{"formula": "stannite Cu2ZnGeSe4", "sg": "I-42m", "case": "applied [001]–[100] shear of +5.4%", "xc": "CHGNet 0.3.0+D3(BJ) (machine-learned potential)", "total energy per atom referenced to zero strain [meV per atom]": 1.529, "shear stress τ [GPa]": 0.425}
{"formula": "B2 NiMn", "sg": "Pm-3m", "case": "+3% uniaxial strain along [111]", "xc": "MACE-MPA-0 (machine-learned potential)", "total energy per atom referenced to zero strain [meV per atom]": 9.328, "longitudinal stress in uniaxial tension (+) or compression (−) [GPa]": 7.571}
{"formula": "tetragonal ordered Ge0.125Si0.875", "sg": "P-4m2", "case": "uniaxial ε_[001] = -4.5%, ε⊥ = 0", "xc": "r2SCAN+rVV10", "total energy per atom referenced to zero strain [meV per atom]": 21.53, "longitudinal stress in uniaxial tension (+) or compression (−) [GPa]": -7.718}
{"formula": "rhombohedral GaN", "sg": "R3m", "case": "(0001) biaxial strain, ε = -1.6%", "xc": "DFT (r2SCAN)", "total energy per atom referenced to zero strain [meV per atom]": 8.609, "avg. in-plane stress (+ = tension) [GPa]": -7.775}
{"formula": "monoclinic ordered SrZr0.5Ti0.5O3", "sg": "C2/m", "case": "(001) biaxial strain, ε = -1.6%", "xc": "rigid-ion Morse (force field)", "total energy per atom referenced to zero strain [meV per atom]": 6.752, "avg. in-plane stress (+ = tension) [GPa]": -5.206}
{"formula": "orthorhombic Ag2CdSiS4", "sg": "Pmn21", "case": "(010) biaxial strain, ε = -2.4%", "xc": "r2SCAN+D3(BJ)+SOC", "total energy per atom referenced to zero strain [meV per atom]": 4.888, "avg. in-plane stress (+ = tension) [GPa]": -1.440}
{"formula": "hawleyite (CdS)", "case": "uniaxial strain ε = +1% along [001]", "xc": "r2SCAN+D3(BJ)", "total energy per atom referenced to zero strain [meV per atom]": 0.167, "longitudinal stress in uniaxial tension (+) or compression (−) [GPa]": 0.260}
{"formula": "SnGe3Si6", "sg": "Imm2", "case": "-1.5% biaxial strain in the (100) plane", "xc": "BEEF-vdW", "total energy per atom referenced to zero strain [meV per atom]": 5.678, "avg. in-plane stress (+ = tension) [GPa]": -2.637}
{"formula": "orthorhombic Ca3CdO4", "sg": "Pmmm", "case": "-1.5% equibiaxial strain in (001), other strain components zero", "xc": "r2SCAN+D3(BJ)-ATM", "total energy per atom referenced to zero strain [meV per atom]": 5.965, "avg. in-plane stress (+ = tension) [GPa]": -4.913}
{"formula": "cubic LiZrPtIn", "sg": "F-43m", "case": "(001) biaxial strain, ε = -1%", "xc": "DFT (r2SCAN)", "total energy per atom referenced to zero strain [meV per atom]": 2.025, "avg. in-plane stress (+ = tension) [GPa]": -1.756}
{"formula": "orthorhombic Ta2PtPd", "sg": "Cmmm", "case": "(001) biaxial strain, ε = +1%", "xc": "LAK", "remark": "doubtful", "total energy per atom referenced to zero strain [meV per atom]": 4.608}
{"formula": "orthorhombic B3N2P", "sg": "Imm2", "case": "(100) biaxial strain, ε = +2.4%", "xc": "SOGGA11", "total energy per atom referenced to zero strain [meV per atom]": 19.14, "avg. in-plane stress (+ = tension) [GPa]": 16.60}
{"formula": "CsNaMoCl6", "sg": "P312", "case": "+2.4% biaxial strain in the (0001) plane, other dimensions held", "xc": "MACE-MPA-0 (machine-learned potential)", "total energy per atom referenced to zero strain [meV per atom]": 3.064, "avg. in-plane stress (+ = tension) [GPa]": 0.543}
{"formula": "trigonal LaMnSbO6", "sg": "P312", "case": "(10-10) biaxial strain, ε = -1%", "xc": "MACE-MPA-0 (machine-learned potential)", "total energy per atom referenced to zero strain [meV per atom]": 1.777, "avg. in-plane stress (+ = tension) [GPa]": -2.124}
{"formula": "ScAl5N6", "sg": "P-4m2", "case": "+0.8% biaxial strain in the (110) plane", "xc": "DFT (r2SCAN)", "total energy per atom referenced to zero strain [meV per atom]": 1.038, "avg. in-plane stress (+ = tension) [GPa]": 1.998}
{"formula": "beta-cristobalite SiO2", "sg": "I-42d", "case": "+2.4% shear strain between [110] and [001]", "xc": "DFT (PBEsol)", "total energy per atom referenced to zero strain [meV per atom]": 0.617, "shear stress τ [GPa]": 0.554}
{"formula": "trigonal NaLiCdO2", "sg": "P3m1", "case": "(11-20) biaxial strain, ε = +3%", "xc": "r2SCAN+D4", "total energy per atom referenced to zero strain [meV per atom]": 8.491, "avg. in-plane stress (+ = tension) [GPa]": 3.580}
{"formula": "tetragonal Cs2PdH4", "sg": "P42/mnm", "case": "uniaxial strain ε = +3.6% along [001]", "xc": "PET-OMAD-S (machine-learned potential)", "total energy per atom referenced to zero strain [meV per atom]": 1.225, "longitudinal stress in uniaxial tension (+) or compression (−) [GPa]": 0.434}
{"formula": "rhombohedral LiScPb2O6", "sg": "R3", "case": "uniaxial strain ε = +1.6% along [11-20]", "xc": "MACE-MPA-0 (machine-learned potential)", "total energy per atom referenced to zero strain [meV per atom]": 1.407, "longitudinal stress in uniaxial tension (+) or compression (−) [GPa]": 2.167}
{"formula": "trigonal BaCa2P2", "sg": "P-3m1", "case": "uniaxial ε_[11-20] = +3%, ε⊥ = 0", "xc": "DFT (LDA)", "total energy per atom referenced to zero strain [meV per atom]": 5.884, "longitudinal stress in uniaxial tension (+) or compression (−) [GPa]": 2.240}
{"formula": "orthorhombic ordered Mg0.2Zn0.8S0.6Te0.4", "sg": "Imm2", "case": "uniaxial strain ε = -2% along [100]", "xc": "DFT (r2SCAN)", "total energy per atom referenced to zero strain [meV per atom]": 2.369, "longitudinal stress in uniaxial tension (+) or compression (−) [GPa]": -1.625}
{"formula": "ZrO2", "sg": "P42/nmc", "case": "+3% uniaxial strain along [100], other dimensions held", "xc": "DFT (r2SCAN)", "total energy per atom referenced to zero strain [meV per atom]": 10.81, "longitudinal stress in uniaxial tension (+) or compression (−) [GPa]": 10.31}
{"formula": "hexagonal MgCN2", "sg": "P63/mmc", "case": "uniaxial strain ε = -2.4% along [1-100]", "xc": "SevenNet-l3i5 (machine-learned potential)", "total energy per atom referenced to zero strain [meV per atom]": 2.060, "longitudinal stress in uniaxial tension (+) or compression (−) [GPa]": -2.462}
{"formula": "ScGaAlN3", "sg": "P3m1", "case": "-0.5% uniaxial strain along [1-100]", "xc": "DFT (PBEsol)", "total energy per atom referenced to zero strain [meV per atom]": 0.318, "longitudinal stress in uniaxial tension (+) or compression (−) [GPa]": -1.944}
{"formula": "Ca2AsPS6", "sg": "R3", "case": "+0.5% biaxial strain in the (0001) plane", "xc": "MACE-MPA-0+D3(BJ) (machine-learned potential)", "total energy per atom referenced to zero strain [meV per atom]": 0.291, "avg. in-plane stress (+ = tension) [GPa]": 0.402}
{"formula": "monoclinic ordered PbCdS0.5Se1.5", "sg": "Pm", "case": "applied [001]–[010] shear of +2.4%", "xc": "rev-vdW-DF2", "total energy per atom referenced to zero strain [meV per atom]": 1.060, "shear stress τ [GPa]": 0.542}
{"formula": "trigonal HfMo2O8", "sg": "P-3m1", "case": "-3.6% equibiaxial strain in (0001), other strain components zero", "xc": "r2SCAN+rVV10", "remark": "doubtful: it relaxed to a cell whose proportions differ from the given one's by over 8%", "total energy per atom referenced to zero strain [meV per atom]": 30.00, "avg. in-plane stress (+ = tension) [GPa]": -9.100}
{"formula": "tetragonal CsRb2ReO4", "sg": "I-4", "case": "(001) biaxial strain, ε = +2.4%", "xc": "OFR2", "total energy per atom referenced to zero strain [meV per atom]": 4.373, "avg. in-plane stress (+ = tension) [GPa]": 1.397}
{"formula": "trigonal KMgPCl6", "sg": "P312", "case": "(10-10) biaxial strain, ε = +3.6%", "xc": "vdW-DF3-opt1", "total energy per atom referenced to zero strain [meV per atom]": 6.356, "avg. in-plane stress (+ = tension) [GPa]": 1.044}
{"formula": "hexagonal YPdP", "sg": "P63/mmc", "case": "(0001) biaxial strain, ε = +2%", "xc": "hybrid DFT (HSE06)", "total energy per atom referenced to zero strain [meV per atom]": 14.13, "avg. in-plane stress (+ = tension) [GPa]": 5.832}
{"formula": "Sc2FeRuIn2", "sg": "Amm2", "case": "+3.6% uniaxial strain along [100]", "xc": "DFT (r2SCAN)", "total energy per atom referenced to zero strain [meV per atom]": 11.39, "longitudinal stress in uniaxial tension (+) or compression (−) [GPa]": 5.725}
{"formula": "Zn2STe", "sg": "P3m1", "case": "+3% uniaxial strain along [11-20], other dimensions held", "xc": "DFT (PBEsol)", "total energy per atom referenced to zero strain [meV per atom]": 6.055, "longitudinal stress in uniaxial tension (+) or compression (−) [GPa]": 2.682}